formula & symmetry & system & functional & result \\
\hline
ZrTiSi2 & Pmn21 & (100) surface, 5.6 Å film & DFT (PBEsol) & ⟨d$_{NN}$⟩ 2.485 Å; extent of the slab's atomic coordinates along the surface normal 3.883 Å; minimum interatomic distance 2.383 Å \\
SnPtS$_{2}$Se$_{2}$ & C2/m, no. 12 & isolated sheet, 2 ML & PBE+D3(BJ) & ⟨d$_{NN}$⟩ 2.483 Å; thickness d from the bottommost to the topmost atom 8.851 Å; average spacing between neighboring layers 5.699 Å \\